At the optB88-vdW on rev-vdW-DF2 geometries level, an ordered monolayer of the alcohol C18H38O (R-OH → RO* + ½ H2, R = octadecyl) on clean platinum (111) surface (grafting density 4.28 molecules/nm², 2 per simulation cell) (remark: not checked against measurements) shows a reaction energy per molecule relative to the uncoated surface and gas-phase molecules (negative = favorable) of -1.71 eV.